Simulation summary

Crystal & Symmetry & Case & Theory & Substitution energy E_sub [eV] \\
\hline
Sc3In5 & Cmmm, #65 & substitutional aluminum on the indium site (AlIn) (site 3 of 3), 1 in 20 & SevenNet-l3i5 (machine-learned potential) & 0.0 \\